Computed values

Compound, Space group, Theory, Energy of formation [eV/atom]
orthorhombic Ti3NbC2N2, Cmmm, MACE-MPA-0 (machine-learned potential), -1.2